First-principles data

formula & space group & theory & remark & highest phonon wavenumber at q = 0 (without LO–TO splitting) [cm^-1] \\
\hline
Ag$_{2}$CdSiS$_{4}$ & Pmn2$_{1}$ & r2SCAN & without LO-TO splitting & 520 \\